{"formula": "CH2C(C)CH2* + O* -> CH2C(C)CH* + OH* on Ru (0001)", "xc": "rev-vdW-DF2", "remark": "this method missed its lab check", "activation energy Ea (reference: reactants adsorbed separately) [eV]": 1.70}
{"formula": "cyclo[CH(O)CHCH2CH2CHCH](ads) + O(ads) → cyclo[CH(O)CHCH2CHCHCH](ads) + OH(ads) on Rh(211)", "xc": "rev-vdW-DF2", "remark": "this method missed its lab check", "activation energy Ea (reference: reactants adsorbed separately) [eV]": 0.97}
{"formula": "cyclo[C(CC)CCH(O)CHCHCH](ads) + O(ads) → cyclo[C(CC)CCH(O)CCHCH](ads) + OH(ads) on Mo(111)", "xc": "optB88-vdW//rev-vdW-DF2", "remark": "the same calculation in rev-vdW-DF2 missed its lab check", "activation energy Ea (reference: reactants adsorbed separately) [eV]": 1.83}
{"formula": "reaction Ir(EtCp)* + H* → Ir* + EtCpH* on Ir(211)", "case": "EtCpH: 1-ethylcyclopentadiene", "xc": "optB88-vdW//rev-vdW-DF2", "remark": "the same calculation in rev-vdW-DF2 missed its lab check; the saddle is only one stage's, and another may be higher; DFT didn't follow the whole path", "activation energy Ea (reference: reactants adsorbed separately) [eV]": 1.49}
{"formula": "elementary step Al(CH3)2Cl* + TiCl4* → Al(CH3)2Cl2* + TiCl3* on Al-terminated Al3Ti(110)", "xc": "RPBE//rev-vdW-DF2", "remark": "an adsorbate has partly split; close to its periodic image, so may depend on the cell's size", "activation energy Ea (reference: reactants adsorbed separately) [eV]": 1.28}